First-principles data

- c-BAs: PET-OMAD-S+D3(BJ) (machine-learned potential) longitudinal speed of sound in a polycrystal 7.340 km/s, transverse speed of sound in a polycrystal 4.552 km/s, elastic Debye temperature 630.5 K [experimental value: Debye temperature = 800 K (zincblende)]
- W3S4Se2 (Cm, monoclinic), 2D sheet, thickness 1 layer: PBE+D3(BJ) (remark: doubtful) ionization potential 5.21 eV
- Cd3SeTe2 (Imm2, orthorhombic), (010)-oriented surface, thickness t = 20.2 Å: r2SCAN meta-GGA ionization potential 5.60 eV
- InGaAl3As5 (R3m), Zn substituting for Al (site 3 of 3), 1 in 12: PBE+D3(BJ) (remark: doubtful: it includes the strain energy of another functional's geometry) substitution energy 1.02 eV
- Ni2Cu (I4/mmm): DFT (PBEsol) volume 10.7 Å³ per atom
- Si6CN7 (Pm, monoclinic), near pair: PBEsol+D3 (remark: doubtful) net spin moment of the cell 2 μB
- yttrium aluminum nitride (YAl2N3) (P-3m1, trigonal), neutral vacancy on the Y sublattice, 24-atom supercell, referenced to the pure elements: DFT (PBE) formation energy 6.12 eV
- indium aluminum gallium oxide (InAlGa2O6) (Cm, monoclinic): DFT (PBE) mean electron effective mass 0.25 electron masses
- Al-Cu compound AlCu (R-3m, rhombohedral), (11-20)-oriented surface, thickness t = 8.3 Å: r2SCAN meta-GGA work function 4.54 eV
- CoVTe4 (P-6m2), W substituting for V, 1 in 4: rev-vdW-DF2 lattice constant a 3.600 Å, lattice constant c 12.89 Å, mean distance from the doped site to its 6 nearest neighbours 2.730 Å, change in volume per atom -0.339 %
- TaHfC2 (P-6m2), neutral Hf vacancy, 32-atom cell: DFT (PBE) mean outward shift of the defect site's first shell of neighbours 0.026 Å, largest shift of a host atom 0.094 Å
- Hg2ZnTeS2 (Imm2), (100) surface, 6.4 Å film: DFT (PBE) surface energy 0.20 J/m²